| crystal | system | functional | remark | result |
|---|---|---|---|---|
| CH3 adsorbed on bare cubic TaN(100), distorted | coverage 0.65 per nm², intact | r2SCAN+rVV10 | this method missed its lab check; the thin slab distorts; the surface is metastable, as it has a lower form | binding energy to the surface (negative if bound) -2.55 eV |
| SiMe3(NMe2) adsorbed on Si(100)-(2×1), with one F on each dimer atom | 0.85 intact molecules per nm² | r2SCAN+rVV10 | not checked against measurements | binding energy to the surface (negative if bound) -0.62 eV |
| HCHO on H-covered Ru(0001) (θ_H = 1 ML, fcc hollows) | 0.99 intact molecules per nm² | r2SCAN+rVV10 | not checked against measurements; at best metastable, as a reacted form is lower in r2SCAN+rVV10 | binding energy to the surface (negative if bound) -0.24 eV |
| O3/InP(110) adsorption system with a bare substrate | 0.68 intact molecules per nm² | HSE06-D3//r2SCAN+rVV10 | the same calculation in r2SCAN+rVV10 missed its lab check; at best metastable, as a reacted form is lower in r2SCAN+rVV10 | binding energy to the surface (negative if bound) -1.28 eV |
| N(CH3)3/RhAl(110) with mixed Al/Rh termination | - | r2SCAN+rVV10//rev-vdW-DF2 | the same calculation in rev-vdW-DF2 missed its lab check | ΔE_ads (negative for stable adsorption) -1.13 eV; formation energy referenced to gas-phase CH4, NH3 and H2 1.83 eV |
| NH3_ads on nickel (111) | - | rev-vdW-DF2 | this method missed its lab check | ΔE_ads (negative for stable adsorption) -0.98 eV |
| HfCl4 on hydroxylated h-La2O3(0001) (10.0 OH/nm²) | 0.83 intact molecules per nm² | RPA+rSE@PBEsol//r2SCAN+rVV10 | not checked against measurements; one of several forms of this termination; the surface is metastable, as it has a lower form; a bond of the surface opens | binding energy to the surface (negative if bound) -3.87 eV |
| EtOH adsorbed on 4H-SiC(0001), with one OH on each top Si atom | 1.02 intact molecules per nm² | RPBE-D3//r2SCAN+rVV10 | not checked against measurements; an idealized termination | binding energy to the surface (negative if bound) -0.43 eV |